Calculated properties

- cubic perovskite SrHfO$_3$: PBEsol D$_{calc}$ 7.536 g/cm3, mean distance to the closest neighbouring atom 2.223 Å, unit-cell edge length a 4.106 Å, average distance from the Hf site to its 6 nearest neighbors 2.053 Å; vs measured: a = 4.08 Å (perovskite, cubic perovskite cell); SrHfO3 (perovskite): density 7.74 g/cm³ (from unit-cell volume)
- CuAlO2 (P4/mmm): PBE+D3(BJ) D$_{calc}$ 4.848 g/cm3, mean distance to the closest neighbouring atom 1.959 Å, unit-cell edge length a 3.610 Å, lattice constant c 3.220 Å, average distance from the Al site to its 4 nearest neighbors 1.805 Å; vs measured: CuAlO2 (rhombohedral, R-3m): density 5.104 g/cm³ (X-ray)